- aqueous species VO2(C2H4O2)2(H2O)2⁺, distorted octahedral, singlet, ligand bound by 2 carboxyl O, protonated at carboxyl O ×2; ligand, in any protonation state: acetate: B3LYP-D4/C-PCM with no outer waters shortest vanadium–carboxyl oxygen bond length 2.148 Å, max r(V–O) for bound carboxyl O 2.388 Å, minimum V–O(oxo) distance 1.590 Å, longest bond length from V to oxo 1.623 Å, V–O(H2O) bond length 2.046 Å